{"compound": "cubic ordered Mn3In0.5Ga0.5C", "space_group": "Fm-3m, no. 225", "system": "uniaxially strained by -1% along [001]", "method": "PET-OMat-S (machine-learned potential)", "remark": "without LO-TO splitting", "top optical phonon [cm⁻¹]": 681}
{"compound": "YHOSe", "space_group": "P21/m", "system": "-4.5% biaxial strain in the (001) plane, other dimensions held", "method": "r²SCAN", "energy relative to the unstrained cell [meV/atom]": 40.96, "mean in-plane stress, positive in tension [GPa]": -9.591}
{"compound": "tetragonal F2 Rb1", "space_group": "I4/mmm, no. 139", "system": "uniaxially strained by +2% along [100]", "method": "HSE06", "calculated band gap [eV]": 0.00}
{"compound": "tetragonal Ba1 In3 Zn1", "space_group": "I4mm, no. 107", "method": "MACE-MPA-0 (machine-learned potential)", "energy of formation [eV per atom]": -0.36}
{"compound": "LiZnP", "space_group": "P63mc", "method": "GGA-PBEsol", "lowest optical phonon at the zone centre (negative if imaginary) [cm⁻¹]": 117.0}
{"compound": "V6Sn2O", "space_group": "P-3m1", "method": "r²SCAN", "energy of formation [eV per atom]": -0.56}
{"compound": "orthorhombic O5 Pb1 Ti2", "space_group": "Pmmn, no. 59", "system": "P = 6 GPa", "method": "HSE06", "calculated band gap [eV]": 3.02}
{"compound": "trigonal N3 Y2 Zr1", "space_group": "P-3m1, no. 164", "system": "P = 4 GPa", "method": "HSE12s", "density of states within about 0.2 eV of the Fermi level [states/eV per atom]": 0.162}
{"compound": "tetragonal Al4 Sc1 Ti2", "space_group": "I4/mmm, no. 139", "method": "GGA-PBEsol", "remark": "without LO-TO splitting", "top optical phonon [cm⁻¹]": 390}
{"compound": "orthorhombic ordered YCo2Si0.5Ge0.5As", "space_group": "Amm2, no. 38", "method": "PBEsol+SOC", "density of states within about 0.4 eV of the Fermi level [states/eV per atom]": 0.647, "largest spin moment on one atom [μB]": 0.600, "largest orbital moment on one atom, in size [μB]": 0.033}
{"compound": "orthorhombic Mn1 Te1", "space_group": "Cmc21, no. 36", "system": "uniaxially strained by +2.4% along [100]", "method": "GGA-PBEsol", "net moment [μB per atom]": 0.00}
{"compound": "tetragonal As2 Co1 La1 Ru1", "space_group": "I-4m2, no. 119", "method": "GGA-PBEsol", "bulk modulus [GPa]": 117}
{"compound": "NbHfS4", "space_group": "P-6m2", "method": "HSE06+D3(BJ)", "calculated band gap [eV]": 0.00}
{"compound": "tetragonal ordered HgS0.25Se0.5Te0.25", "space_group": "P-4m2, no. 115", "method": "HSE06", "calculated band gap [eV]": 0.00}
{"compound": "tetragonal ordered Ge0.25Si0.75", "space_group": "P-4m2, no. 115", "system": "P = 3 GPa", "method": "WC", "calculated band gap [eV]": 0.28}
{"compound": "orthorhombic Cl3 F1", "space_group": "Cmc21, no. 36", "system": "P = 6 GPa", "method": "HSE06+D3", "volume [Å³ per atom]": 19.0}